LDA gives the (110) surface of Ti3MoCu2 (P4/mmm) (8.9 Å film) an E_vac − EF of 4.6 eV.
N12 gives TaNbIn(100) (#107) (thickness t = 3.5 Å) an E_vac − EF of 3.3 eV.
r2SCAN gives a Br_{Se} center (next to 3 Ta) in a sheet of VTaCSe₂ (12.5% Br-doped) (remark: doubtful) an E_vac − EF of 4.5 eV.
r2SCAN gives V₅Al₂(100) (#12) (thickness t = 13.7 Å) an E_vac − EF of 4.0 eV.
WC gives LaAu₂Ag₂(100) (#139) (thickness t = 6.0 Å) an E_vac − EF of 3.3 eV.
r2SCAN predicts that Co₂Ni₃Cu₂(100) (#107) (thickness t = 6.1 Å) has an E_vac − EF of 4.4 eV.
r2SCAN predicts that the (100) surface of AgSn5Sb4 (I4/mmm) (12.0 Å film) (remark: doubtful) has an E_vac − EF of 4.5 eV.
LDA predicts that Y₂CoAl₄Ge₂(001) (#139) (thickness t = 9.7 Å) has an E_vac − EF of 3.0 eV.
HSE06 gives V₂NiSi₂(001) (#12) (thickness t = 15.2 Å) an E_vac − EF of 4.2 eV.
r2SCAN gives Mn₄RhCo₃(100) (#139) (thickness t = 4.0 Å) an E_vac − EF of 3.9 eV.
PBEsol gives Sc₆In₂O(111) (#225) (thickness t = 15.4 Å) an E_vac − EF of 3.9 eV.
PBEsol gives the (0001) surface of Mg3La (P63/mmc) (7.9 Å film) an E_vac − EF of 3.3 eV.